compound & space group & theory & absolute value of eQV_zz/h at the lutetium nucleus [MHz] & highest nuclear quadrupole resonance frequency of lutetium [MHz] & V$_{zz}$(Se) [×10²¹ V/m²] & (V$_{xx}$ − V$_{yy}$)/V$_{zz}$ at the Se site \\
\hline
RbLu(SeO$_{4}$)$_{2}$ & #147 & r2SCAN & 570 & 122 & -6.81 & 0.00 \\